Compound & Symmetry & Functional & Result \\
\hline
CaMg3GeN4 & Cm & r2SCAN meta-GGA & Ge NQCC (absolute value) 28.8 MHz; highest NQR transition frequency for Ge 4.79 MHz \\
KGeSe3 & #2 & r2SCAN+rVV10 & Ge NQCC (absolute value) 36.5 MHz; highest NQR transition frequency for Ge 6.00 MHz \\
BiSAt & #11 & r2SCAN+rVV10 & S NQCC (absolute value) 5.82 MHz; highest NQR transition frequency for S 2.98 MHz; electric field gradient V_zz at At 29.4 ×10²¹ V/m²; At quadrupolar asymmetry parameter η_Q 0.22 \\
K2TiPo3 & #15 & r2SCAN+rVV10 & Ti NQCC (absolute value) 6.35 MHz; highest NQR transition frequency for Ti 1.36 MHz \\